Formula & Case & Functional & Remark & Result \\
\hline
clean Rh(111) surface & Si atom (bonded to O and 3 C) of intact adsorbed SiMe3(OH), θ = 1.01 nm⁻² & r2SCAN+rVV10 & - & bond length Si-O 1.70 Å; shortest bond length Si-C 1.85 Å; longest bond length Si-C 1.86 Å; height above the adsorbate-free surface's top heavy atom 3.5 Å \\
Si(100)(2×1) with 0.5 ML OH and 0.5 ML H paired on each dimer, with OH confined to one side of the row & surface Si atom (bonded to O and 2 Si, and to O of the adsorbate; 1.4 Å below the adsorbate-free surface's top heavy atom) beside reacted SOCl2 (split into Cl2S (with no bond to the surface) and O (on Si)), θ = 0.85 nm⁻² & r2SCAN+rVV10 & the surface is metastable, as it has a lower form; other products may be lower & bond length Si-O 1.64 Å; shortest bond length Si-Si 2.35 Å; longest bond length Si-Si 2.37 Å; bond length Si-O (to the adsorbate) 1.65 Å \\
Si0.5Ge0.5(100) with Si–OH and Ge–H on every dimer, alternating sides along the dimer row & surface Si atom (bonded to O and 2 Ge, and to C of the adsorbate; 1.3 Å below the adsorbate-free surface's top heavy atom) beside reacted C2H4 (inserted into a surface Ge-Si bond), θ = 0.82 nm⁻² & r2SCAN+rVV10 & one random arrangement of the alloy; other products may be lower & bond length Si-O 1.66 Å; shortest bond length Si-Ge 2.39 Å; longest bond length Si-Ge 2.40 Å; bond length Si-C (to the adsorbate) 1.89 Å \\